the homogeneous gas reaction in which SnH$_{2}$Cl$_{2}$ and BH$_{3}$ swap ligands to yield SnH$_{3}$Cl and BH$_{2}$Cl was studied in ωB97M-V//ωB97X-D3(BJ), where its transmission coefficient κ (Eckart tunneling, highest TS, 100 °C) equals 1, its transmission coefficient κ (Eckart tunneling, highest TS, 200 °C) equals 1, its transmission coefficient κ (Eckart tunneling, highest TS, 300 °C) equals 1 and its transmission coefficient κ (Eckart tunneling, highest TS, 400 °C) equals 1.

Within ωB97M-V//ωB97X-D3(BJ), the gas-phase abstraction Ti(CH3CH(CH3)O)4 + OH → Ti(CH3CH(CH2)O)(CH3CH(CH3)O)3 + H2O is found to have a transmission coefficient κ (Eckart tunneling, highest TS, 100 °C) of 1, a transmission coefficient κ (Eckart tunneling, highest TS, 200 °C) of 1, a transmission coefficient κ (Eckart tunneling, highest TS, 300 °C) of 1 and a transmission coefficient κ (Eckart tunneling, highest TS, 400 °C) of 1.

Within ωB97M-V//ωB97X-D3(BJ), the gas-phase silylation MoHCp(CO)3 + SiH4 → MoH(SiH3)(CO)3 + CpH is found to have a transmission coefficient κ (Eckart tunneling, highest TS, 100 °C) of 1, a transmission coefficient κ (Eckart tunneling, highest TS, 200 °C) of 1, a transmission coefficient κ (Eckart tunneling, highest TS, 300 °C) of 1 and a transmission coefficient κ (Eckart tunneling, highest TS, 400 °C) of 1.

Within ωB97M-V//ωB97X-D3(BJ), the gas-phase ligand exchange Hf(N(CH3)2)3Cp + Al(CH3)3 → Hf(N(CH3)2)2(CH3)Cp + Al(N(CH3)2)(CH3)2 is found to have a transmission coefficient κ (Eckart tunneling, highest TS, 100 °C) of 1, a transmission coefficient κ (Eckart tunneling, highest TS, 200 °C) of 1, a transmission coefficient κ (Eckart tunneling, highest TS, 300 °C) of 1 and a transmission coefficient κ (Eckart tunneling, highest TS, 400 °C) of 1.

Within ωB97M-V//ωB97X-D3(BJ), the gas-phase reaction NbF$_{4}$I + HI → NbF$_{3}$I$_{2}$ + HF is found to have a transmission coefficient κ (Eckart tunneling, highest TS, 100 °C) of 1.2, a transmission coefficient κ (Eckart tunneling, highest TS, 200 °C) of 1.1, a transmission coefficient κ (Eckart tunneling, highest TS, 300 °C) of 1.1 and a transmission coefficient κ (Eckart tunneling, highest TS, 400 °C) of 1.1.

the gas-phase protolysis ScCp3 + CH3OH → Sc(CH3O)Cp2 + CpH was studied in ωB97M-V//ωB97X-D3(BJ), where its transmission coefficient κ (Eckart tunneling, highest TS, 100 °C) equals 1, its transmission coefficient κ (Eckart tunneling, highest TS, 200 °C) equals 1, its transmission coefficient κ (Eckart tunneling, highest TS, 300 °C) equals 1 and its transmission coefficient κ (Eckart tunneling, highest TS, 400 °C) equals 1.

the gas-phase silylation Mo(CH2CHCH2)Cp(CO)2 + SiH2Cl2 → Mo(SiHCl2)Cp(CO)2 + CH3CHCH2 was studied in ωB97M-V//ωB97X-D3(BJ), where its transmission coefficient κ (Eckart tunneling, highest TS, 100 °C) equals 1.1, its transmission coefficient κ (Eckart tunneling, highest TS, 200 °C) equals 1.1, its transmission coefficient κ (Eckart tunneling, highest TS, 300 °C) equals 1.1 and its transmission coefficient κ (Eckart tunneling, highest TS, 400 °C) equals 1.

the gas-phase reaction TiF$_{4}$ + HBr → TiBrF$_{3}$ + HF was studied in ωB97M-V//ωB97X-D3(BJ), where its transmission coefficient κ (Eckart tunneling, highest TS, 100 °C) equals 1.3, its transmission coefficient κ (Eckart tunneling, highest TS, 200 °C) equals 1.2, its transmission coefficient κ (Eckart tunneling, highest TS, 300 °C) equals 1.1 and its transmission coefficient κ (Eckart tunneling, highest TS, 400 °C) equals 1.1.

the protonolysis channel of the gas-phase In(CH$_{3}$)$_{3}$ + CH$_{3}$C(O)OH reaction leading to In(CH$_{3}$C(O)O)(CH$_{3}$)$_{2}$ + CH$_{4}$ was studied in ωB97M-V//ωB97X-D3(BJ), where its transmission coefficient κ (Eckart tunneling, highest TS, 100 °C) equals 1, its transmission coefficient κ (Eckart tunneling, highest TS, 200 °C) equals 1, its transmission coefficient κ (Eckart tunneling, highest TS, 300 °C) equals 1 and its transmission coefficient κ (Eckart tunneling, highest TS, 400 °C) equals 1.

the gas-phase reaction Si(CH3)3(OCH3) + SiCl(OSiH3)3 → SiCl(CH3)3 + Si(OCH3)(OSiH3)3 (second reactant: a molecular model of a chloride; surface modeled: silica) was studied in ωB97M-V//ωB97X-D3(BJ), where its transmission coefficient κ (Eckart tunneling, highest TS, 100 °C) equals 1, its transmission coefficient κ (Eckart tunneling, highest TS, 200 °C) equals 1, its transmission coefficient κ (Eckart tunneling, highest TS, 300 °C) equals 1 and its transmission coefficient κ (Eckart tunneling, highest TS, 400 °C) equals 1.

the gas-phase abstraction SiH3N(CH3)2 + CF3 → SiH3N(CH2)(CH3) + CHF3 was studied in ωB97M-V//ωB97X-D3(BJ), where its transmission coefficient κ (Eckart tunneling, highest TS, 100 °C) equals 2.3, its transmission coefficient κ (Eckart tunneling, highest TS, 200 °C) equals 1.7, its transmission coefficient κ (Eckart tunneling, highest TS, 300 °C) equals 1.5 and its transmission coefficient κ (Eckart tunneling, highest TS, 400 °C) equals 1.3.

the gas-phase abstraction Rh(EtCp)(cod) + CH3 → Rh(cyclo[C(CH2CH2)CHCHCHCH])(cod) + CH4 (cod: 1,5-cyclooctadiene) was studied in ωB97M-V//ωB97X-D3(BJ), where its transmission coefficient κ (Eckart tunneling, highest TS, 100 °C) equals 15, its transmission coefficient κ (Eckart tunneling, highest TS, 200 °C) equals 4.6, its transmission coefficient κ (Eckart tunneling, highest TS, 300 °C) equals 2.7 and its transmission coefficient κ (Eckart tunneling, highest TS, 400 °C) equals 2.1.